Simulation summary

At the v2-sregTM level, tetragonal intermetallic Au₂CuIn₂Sn (space group P4̄m2, No. 115) shows a density of states within about 0.4 eV of the Fermi level of 0.370 states/eV per atom.
According to HSE06, As replacing Nb (As_Nb) (12-fold site) in tetragonal niobium selenide (Nb₅Se₄) (space group I4/m, No. 87) (1 in every 15 substituted) has a density of states within about 0.4 eV of the Fermi level of 0.291 states/eV per atom.
At the r2SCAN+D3(BJ) level, Cl replacing Se (Cl_Se) (site 4 of 5) in trigonal zirconium platinum selenide (Zr₂Pt₃Se₁₀) (space group P3̄m1, No. 164) (1 in every 30 substituted) shows a density of states within about 0.4 eV of the Fermi level of 0.173 states/eV per atom.
At the PBEsol+SOC level, orthorhombic intermetallic Cr₃Pt₃Au₂ (space group Cmmm, No. 65) (remark: not the ground state) shows a density of states within about 0.4 eV of the Fermi level of 1.032 states/eV per atom, a largest spin moment on one atom of 3.217 μB and a largest orbital moment on one atom, in size of 0.096 μB.
According to r2SCAN, Pt replacing Co (Pt_Co) (12-fold site) in hexagonal intermetallic Co₂Al₅ (space group P6₃/mmc, No. 194) (1 in every 8 substituted) has a density of states within about 0.4 eV of the Fermi level of 0.253 states/eV per atom.
At the AM05 level, Ga replacing Sn (Ga_Sn) in tetragonal intermetallic HfNi₆Sn (space group P4/mmm, No. 123) (1 in every 4 substituted) (remark: doubtful: the average over energy may be far from the value at the Fermi level itself, and can even change the other way) shows a density of states within about 0.4 eV of the Fermi level of 0.650 states/eV per atom.
At the r2SCAN level, vanadium replacing Cu in L12 PdCu₃ (1 in every 24 substituted) shows a density of states within about 0.4 eV of the Fermi level of 0.363 states/eV per atom, a spin polarisation near the Fermi level of 16.90 %, a net spin moment of the cell of 1.571 μB and a largest spin moment on one atom of 1.570 μB.
According to r2SCAN+SOC, a neutral Ga vacancy defect (v_Ga) in tetragonal intermetallic Pt₆AuGa (space group P4/mmm, No. 123) (32-atom simulation cell) has a density of states within about 0.4 eV of the Fermi level of 0.847 states/eV per atom.
According to HSE06, monoclinic intermetallic Ta₃RhCo₈ (space group P2/m, No. 10) has a density of states within about 0.4 eV of the Fermi level of 0.377 states/eV per atom.
According to HSEsol, Si replacing Pd (Si_Pd) in trigonal titanium palladium germanide (TiPdGe) (space group P31m, No. 157) (1 in every 9 substituted) has a density of states within about 0.4 eV of the Fermi level of 0.446 states/eV per atom.
At the HSE06 level, neutral Pt on the Co site (Pt_Co) in tetragonal intermetallic Fe₃Co₄Pt (space group I4/mmm, No. 139) (32-atom simulation cell) shows a density of states within about 0.4 eV of the Fermi level of 0.299 states/eV per atom, a spin polarisation near the Fermi level of -31.21 %, a net spin moment of the cell of 66.22 μB and a largest spin moment on one atom of 3.434 μB.
According to rev-vdW-DF2, tetragonal ordered NbW₀.₅Mo₀.₅ (space group P4/mmm, No. 123) has a density of states within about 0.4 eV of the Fermi level of 0.645 states/eV per atom.
According to r2SCAN, Al replacing Ga (Al_Ga) in tetragonal zirconium gallium silicide (Zr₄GaSi) (space group I422, No. 97) (1 in every 4 substituted) has a density of states within about 0.4 eV of the Fermi level of 0.783 states/eV per atom.
According to HSE06, monoclinic strontium aluminum tin silicide (Sr₉Al₈SnSi₁₈) (space group C2/m, No. 12) (far configuration) has a density of states within about 0.4 eV of the Fermi level of 0.155 states/eV per atom.
At the MS-B86bl level, Co2Zn2SnGe (space group Amm2) shows a density of states within about 0.4 eV of the Fermi level of 0.585 states/eV per atom.
At the HSE06 level, a neutral Rh vacancy defect (v_Rh) in tetragonal rhodium zinc germanide (Rh₄ZnGe₂) (space group P4/mmm, No. 123) (28-atom simulation cell) shows a density of states within about 0.4 eV of the Fermi level of 0.266 states/eV per atom.
At the r2SCAN+rVV10 level, a neutral Co vacancy defect (v_Co) (site 2 of 5) in orthorhombic intermetallic LaHfCo₁₀ (space group Pmmm, No. 47) (24-atom simulation cell) shows a density of states within about 0.4 eV of the Fermi level of 0.896 states/eV per atom, a spin polarisation near the Fermi level of -60.22 %, a net spin moment of the cell of 28.47 μB and a largest spin moment on one atom of 1.817 μB.
According to r2SCAN, Ni substituting for Cu (next to 3 Al, 3 Co, 1 Cu and 4 Hf) in Hf2CoCu3Al2 (space group P3m1) (1 in 12) has a density of states within about 0.4 eV of the Fermi level of 0.476 states/eV per atom.
According to optB88-vdW, triclinic Ta₂Pt₃S₂Se₈ (space group P1̄, No. 2) has a density of states within about 0.4 eV of the Fermi level of 0.312 states/eV per atom.
According to r2SCAN+D3(BJ)-ATM, Al replacing Ge (Al_Ge) in cubic vanadium germanide (V₇Ge) (space group Pm3̄, No. 200) (1 in every 4 substituted) has a density of states within about 0.4 eV of the Fermi level of 1.009 states/eV per atom.
According to BLYP, Cu substituting for Pd in Co2Pd (space group I4/mmm) (20% Cu) has a density of states within about 0.4 eV of the Fermi level of 0.946 states/eV per atom, a spin polarisation near the Fermi level of -65.61 %, a net spin moment of the cell of 18.16 μB and a largest spin moment on one atom of 1.767 μB.
At the r2SCAN+rVV10 level, orthorhombic intermetallic RhCoNi₄Al₆ (space group Pmm2, No. 25) shows a density of states within about 0.4 eV of the Fermi level of 0.404 states/eV per atom, a spin polarisation near the Fermi level of -7.76 % and a largest spin moment on one atom of 1.089 μB.
At the r2SCAN level, a neutral Zr vacancy defect (v_Zr) in tetragonal intermetallic Sc₄ZrAg₃ (space group P4/mmm, No. 123) (32-atom simulation cell) shows a density of states within about 0.4 eV of the Fermi level of 1.072 states/eV per atom.
At the LDA level, Mg2Y3 (space group P4/mmm) shows a density of states within about 0.4 eV of the Fermi level of 1.240 states/eV per atom.